Calculated properties

α-gallium nitride, N interstitial (N_i), charge 0, spin 1/2, about Cs symmetry, nucleus: Ga with 4 N at 1.97 to 2.07 Å, 3.41 Å from the atom with the most spin
functional: PBEsol on HSE06 geometries
remark: the isotropic part lacks core polarization
A_iso(⁶⁹Ga): -17.9 MHz
axial hyperfine coupling constant b of ⁶⁹Ga (with A∥ = a + 2b): 0.23 MHz